Calculated properties

DFT (r2SCAN) gives a neutral Sc interstitial in ScVF6 (space group Fm-3m) (32-atom cell) a displacement d_max of the most displaced host atom of 0.316 Å.

DFT (r2SCAN) predicts that the neutral point defect Hᵢ in C₃Hf₄Sb (space group P6₃/mmc) (supercell of 48 atoms) has a displacement d_max of the most displaced host atom of 0.157 Å.

DFT (r2SCAN) predicts that the neutral point defect Zrᵢ in GeZr₃ (space group P1) (supercell of 32 atoms) has a displacement d_max of the most displaced host atom of 1.555 Å.

DFT (r2SCAN) predicts that the neutral point defect Yᵢ in rock-salt SeY (supercell of 32 atoms) has a displacement d_max of the most displaced host atom of 0.919 Å.

DFT (r2SCAN) predicts that the neutral point defect Hᵢ in Cu₇P (space group Fm-3m) (supercell of 32 atoms) has a displacement d_max of the most displaced host atom of 0.172 Å.

DFT (r2SCAN) predicts that a neutral Ba vacancy in Ba2IrAgC (space group P4/mmm) (30-atom cell) has a displacement d_max of the most displaced host atom of 0.980 Å.

rVV10 gives the neutral point defect Sᵢ in MnS₂ (space group Pm) (supercell of 24 atoms) a displacement d_max of the most displaced host atom of 1.230 Å.

DFT (r2SCAN) gives a neutral In interstitial in InCoF6 (space group R-3) (32-atom cell) a displacement d_max of the most displaced host atom of 2.985 Å.

DFT (r2SCAN) gives a neutral Li interstitial in BiCrF6 (space group R-3) (32-atom cell) a displacement d_max of the most displaced host atom of 0.280 Å.

DFT (r2SCAN) gives the neutral point defect Hᵢ in Au₂Pd₅V (space group I4/mmm) (supercell of 32 atoms) a displacement d_max of the most displaced host atom of 0.087 Å.

DFT (r2SCAN) predicts that a neutral C interstitial in Hf6TiC7 (space group R-3m) (42-atom cell) has a displacement d_max of the most displaced host atom of 0.438 Å.

DFT (r2SCAN) gives the neutral point defect Mgᵢ in MgNa₂Se₄Zr (space group P2/m) (supercell of 32 atoms) a displacement d_max of the most displaced host atom of 0.493 Å.